DFT results

Y4Ni3Bi8 (P-4m2) / optB86b-vdW / mean density of states in a window of roughly ±0.4 eV centred on EF 0.577 states/eV per atom
Nb4FeP (P4/mcc), neutral Nb antisite on the Fe site, pure-element reservoirs, 24-atom supercell / HSE06 hybrid DFT (remark: doubtful: it includes the strain energy of another functional's geometry) / defect formation energy 1.49 eV
(10-10)-oriented IrPt2 surface (P-3m1), film 16.7 angstroms in thickness / r²SCAN+SOC / mean density of states in a window of roughly ±0.2 eV centred on EF 1.322 states/eV per atom
Ag3Cu7 (P4/mmm), (101) surface, 5.6 Å film / r2SCAN meta-GGA / E_surf 1.49 J/m^2